With r2SCAN+rVV10, we obtain for Ce3LiN3Te2 (#160) an enthalpy of formation of -1.61 eV atom⁻¹.

With r²SCAN, we obtain for diaspore (aluminum oxyhydroxide) an enthalpy of formation of -2.50 eV atom⁻¹. In the lab, AlO(OH) (Pnma) shows a formation enthalpy of -1998.9 kJ/mol for Al2O3(H2O), or -2.5897 eV/atom (diaspore, 298 K).

Calculations on a (0001) slab of Cu6La2Sr (#191) with r²SCAN yield a γ_surf of 0.87 J/m^2.

With DD-r2SCANH, we obtain for scandium aluminate perovskite (#62) a calculated VBM–CBM gap of 7.66 eV.

With r²SCAN, we obtain for Si: silicon with 1 P added and 3 Si removed, in charge state −1, structure 756b49 a relative energy (starting structure = 0) of -0.60 eV.

Calculations on a (130) slab of CrB-type niobium monoboride (#63) with GGA-PBE yield a vacuum work function of 4.43 eV. Experimentally, NbB (Cmcm) has a work function of 3.61 eV (298 K).

With r2SCAN, for its lowest face, we obtain for K2MgF4 (I4/mmm) a surface energy of 0.23 J/m^2 and an ionization potential of the surface of 6.72 eV.

Calculations on ClI2RbSn (#62) with HSE06 yield a net spin moment of 0.00 μB/atom.

With r2SCAN+U, we obtain for NaO6TeV (#46) a net spin moment of 0.00 μB/atom.

Calculations on Ba(OH)2 (Cm) with r2SCAN+rVV10 yield an enthalpy of formation of -1.91 eV atom⁻¹. In the lab, Ba(OH)2 (phase not stated) shows a formation enthalpy of -945 kJ/mol (298 K).

With r²SCAN, we obtain for LiPtSn2 (#225) a ρ_calc of 9.65 g/cc, a formation energy ΔEcp relative to the most competing phases of 219 meV/atom, a cohesive energy of 3.77 eV atom⁻¹ and a D(EF) of 0.43 per eV per atom.

With r2SCAN+rVV10, we obtain for La3Sb2Y (#115) an average volume per atom of 32.2 Å³/atom.